DFT results

Formula & Symmetry & Case & observed & Theory & Remark & Result \\
\hline
Y$_{2}$Mg$_{2}$N$_{3}$Cl & R-3m & - & - & r2SCAN & - & density 4.36 g/cc; signed distance to the hull of all other phases (positive above) 22 meV/atom; atomization energy per atom 5.07 eV/atom \\
RbMnF4 & P-1 & - & - & r2SCAN+U+rVV10 & the magnetic order is undecided & net magnetic moment μ 0.67 μ_B/atom \\
SrFe$_{2}$Si$_{2}$O$_{8}$ & P1 & - & - & r2SCAN+U & - & calculated lowest direct bandgap 3.00 eV \\
Rb$_{2}$NiMnCl$_{6}$ & P4/mmm & transition: Néel & - & PBE force theorem & - & θ$_{CW}$ (magnetic force theorem) -526 K; energy width of the spin-wave dispersion within the force-theorem approach 308 meV; spin-wave velocity (magnetic force theorem) 43.8 km s⁻¹ \\
Zr$_{2}$TiMo$_{3}$ & R-3m & - & - & PBE & - & cell volume per atom 18.4 Å3/atom \\
DyMoB$_{4}$ & Pbam & - & - & r2SCAN & - & density 7.91 g/cc; signed distance to the hull of all other phases (positive above) -43 meV/atom \\
NbSe2I2 & P-1 & - & - & r2SCAN+rVV10 & - & net magnetic moment μ 0.00 μ_B/atom \\
titanium dibromide (TiBr$_{2}$) & P-3m1 & - & density 4.66 g/cm³ (CdI2 type, X-ray diffraction) & r2SCAN+rVV10 & - & density 4.43 g/cc; signed distance to the hull of all other phases (positive above) -37 meV/atom; atomization energy per atom 3.99 eV/atom \\
Eu$_{2}$HfO$_{5}$ & Cc & U: 5, valence: 3 & - & r2SCAN+U, with Eu³⁺ and U = 5 eV & - & uppermost filled 4f level position calculated with r2SCAN + Hubbard U -3.5 eV; position of the lowest unoccupied 4f level (r2SCAN+U) 2.2 eV \\
Y$_{2}$MnFeO$_{6}$ & P2$_{1}$/c & transition: Néel & - & r2SCAN+U fit to orders, Monte Carlo & - & T_N from exchange constants fitted to spin-configuration energies 159 K \\
YFe4Al8 & I4/mmm & double counting: fixed, kelvin: 600 & - & PBEsol+DMFT at 600 K with a fixed double counting & - & magnetic-ion contribution to the states at the poorer edge of the DMFT gap (0 if there is no gap or a wide band sets it) 0.0 % \\
Ta$_{2}$VNi$_{3}$ & P6$_{3}$/mmc & - & - & r2SCAN & - & cell volume per atom 13.2 Å3/atom \\